Simulation summary

LaOs2Si2 (I4/mmm) by SevenNet-0 (machine-learned potential) => volume 18.1 Å³/atom
tetragonal Cs2F5MoO (I4mm) by r2SCAN meta-GGA => lowest optical phonon at the zone centre (negative if imaginary) 55.73 cm⁻¹
Heusler InPd2Y by r2SCAN-L => calculated band gap 0.00 eV
trigonal ordered KSnP0.5Sb0.5 (P3m1) by HSE06 hybrid DFT => density 3.906 g/cm³, mean distance to the nearest neighbour 2.983 Å, lattice constant a 4.199 Å, lattice constant c 13.04 Å, mean distance from the K site to its first shell of neighbours 3.793 Å